According to r2SCAN meta-GGA, rubidium platinum fluoride (Rb2PtF6) (space group #164) has a shear modulus of elasticity of 15 GPa and a tensile modulus of 38 GPa.
According to r2SCAN meta-GGA, potassium iron ruthenium fluoride (KFeRuF7) (space group #74) has a magnetic energy difference ΔE = E_other − EFM (lowest-energy other order) of -16 meV per magnetic atom.
At the r2SCAN meta-GGA level, the Cs-Au-Hg compound CsAuHg (space group #62) shows a formation energy per atom of -0.33 eV/atom.
At the r2SCAN+D3 level, calcium gallium selenide (CaGa2Se4) (space group #9) shows a calculated Eg of 2.59 eV.
According to r2SCAN meta-GGA, Mg3SbAs (space group #156) has a mean atomic volume of 23.7 Å^3/atom.
According to DFT (PBE), Cs4TlMnS4 (space group I222) has a net magnetic moment μ of 0.40 μB/atom.
According to DD-r2SCANH with spin-orbit coupling, BaS2O7 (space group #5) has a smallest vertical gap relative to the band gap Eg, both from DD-r2SCANH of 0.10 eV.
According to r2SCAN meta-GGA, Hf3BN (space group R-3m) has a mean atomic volume of 14.5 Å^3/atom.
At the r2SCAN+rVV10 level, cesium sodium iodide (Cs2NaI) (space group #225) shows a mean atomic volume of 55.9 Å^3/atom.
At the r2SCAN meta-GGA level, samarium silver telluride (SmAgTe2) (space group #164) shows a formation energy per atom of -1.09 eV/atom.
At the r2SCAN meta-GGA level, actinium cobalt aluminum oxide (Ac2CoAlO6) (space group #225) shows a D_calc of 9.19 g/cm³, a decomposition energy (negative if stable) of -3 meV atom⁻¹ and an E_coh of 6.31 eV/atom.
According to r2SCAN meta-GGA, the V-Fe compound V3Fe (space group #223) has a D_calc of 6.96 g/cm³, a decomposition energy (negative if stable) of 13 meV atom⁻¹, an E_coh of 4.74 eV/atom and a density of states at the Fermi level of 0.89 per eV per atom.
According to r2SCAN meta-GGA, spinel-type BeP2N4 has a formation energy per atom of -0.59 eV/atom.
At the DFT (PBE) level, LaSI (space group #62) shows a formation energy per atom of -1.88 eV/atom.
According to DD-RSH-CAM with spin-orbit coupling, cesium rubidium lutetium oxide (CsRbLu2O4) (space group #62) has a calculated Eg of 6.09 eV.
According to r2SCAN+U, barium yttrium cobalt oxide (BaY2CoO5) (space group #71) has a D_calc of 6.04 g/cm³ and a decomposition energy (negative if stable) of 10 meV atom⁻¹.
According to DFT (PBE), USbS (space group P4/nmm) has a net magnetic moment μ of 0.90 μB/atom.
At the DFT (PBE) level, Li3Y3FeSb2 (space group P-62m) shows a formation energy per atom of -0.48 eV/atom.
According to DFT (PBE), Ca5Sn3 (space group I4/mcm) has a net magnetic moment μ of 0.00 μB/atom.
According to r2SCANh, double perovskite La2MgTiO6 has a calculated Eg of 4.64 eV.
At the G₀W₀@r2SCAN level, ScOBr (space group #59) shows a smallest direct quasiparticle gap from G0W0 on top of r2SCAN of 6.31 eV and a direct QP gap minus fundamental QP gap (G_0W_0 from r2SCAN) of 0.00 eV.
At the r2SCAN+rVV10 level, cesium copper chloride (CsCuCl3) (space group #140) shows a shear modulus of elasticity of 12 GPa and a tensile modulus of 32 GPa.
According to r2SCAN meta-GGA, AlTiBO5 (space group #4) has a mean atomic volume of 8.9 Å^3/atom.
According to r2SCAN+U, calcium tantalum vanadium oxide (Ca2TaVO6) (space group #11) has a mean atomic volume of 11.7 Å^3/atom.